Simulation summary

Task: estimate the HSE06+D3(BJ) result for the point defect $\mathrm{Sn_{Hf}}$[0] in HfSnS$_2$Te$_2$ [P$\bar{3}$m1] (calculated in a cell of 24 atoms).
Answer: DOS near E$_F$ (about ±0.4 eV) 0.171 states/eV per atom

Q: What does GGA-PBEsol give for the point defect $\mathrm{Ge_{Ni}}$[0] in LaNiRuGe$_2$ [I$\bar{4}$m2] (25-atom supercell, referenced to the pure elements)?
A: The energy of formation is 1.39 eV.

Task: estimate the GGA-PBEsol result for CuHg$_2$GaTe$_4$ [I$\bar{4}$2m].
Answer: volume 30.5 Å³ per atom

Task: estimate the HSE06 result for the point defect $\mathrm{V_{Y}}$[0] in Y$_3$PdNiCuAl$_3$ [P3] (27-atom supercell, referenced to the pure elements) (remark: doubtful: it includes the strain energy of another functional's geometry).
Answer: energy of formation 3.48 eV

Task: estimate the LDA result for the point defect $\mathrm{V_{Mg}}$[0] (site 2 of 4) in Mg$_4$Sn$_3$Ge$_3$O$_{16}$ [P3m1] (26-atom supercell, referenced to the pure elements) (remark: doubtful: it includes the strain energy of another functional's geometry).
Answer: energy of formation 10.39 eV

Task: estimate the r²SCAN result for the point defect $\mathrm{Zn_{In}}$ in Mg$_4$Pt$_2$InAl [P$\bar{6}$m2] (1/4 substitution).
Answer: length of lattice vector a 4.477 Å, unit cell dimension c 8.503 Å, average nearest-neighbor distance at the 3-coordinate dopant site 2.506 Å and volumetric strain based on volume per atom -1.391 %

Task: estimate the PBEsol+DMFT result for V$_3$GaO$_8$ [Cm].
Answer: long-time d-shell moment in the paramagnet (maximum over sites) 1.024 μB and maximum instantaneous local moment of a d shell 1.694 μB

Q: What does GGA-PBEsol give for CaScMg$_4$Cu$_4$ [P$\bar{1}$]?
A: The calculated density is 3.718 g/cm3, the average nearest-neighbor distance ⟨d$_{NN}$⟩ is 2.577 Å, the length of lattice vector a is 5.306 Å, the b-axis lattice constant is 6.494 Å, the unit cell dimension c is 6.496 Å and the Ca–neighbour distance averaged over the 6 closest atoms is 2.927 Å.